Calculated properties

formula, space group, theory, result
InSc4C2As, "P-6m2, No. 187", DFT-r2SCAN, volume-normalized absorption cross section of a small nanosphere in water (400–700 nm) 22 μm²/μm³; volume-normalized absorption cross section of a small nanosphere in water (700–1350 nm) 5.8 μm²/μm³
SnAg2AsTe4, "P2/m, No. 10", r2SCAN+rVV10, "hyperbolic bandwidth 0.00 eV; mean ε2 over 800–2500 nm (interband only, no Drude term) 29"
AlCoLa3, "C2/m, No. 12", DFT-r2SCAN, CIELAB lightness 80; CIELAB red-green coordinate a* 0.00; colour coordinate b* 0.00; C* 1
RhSrTeO6, "P312, No. 149", DFT-HSE06, theoretical minimum vertical gap between the valence and conduction bands 1.81 eV